Computed values

1. Cu4Ge (space group I4/m): DFT (PBEsol) bulk modulus 153 GPa
2. AgCuO2(010) (space group P21/c, #14), 6.5 Å thick film: r2SCAN+D4+SOC calculated minimum vertical band gap 0.335 eV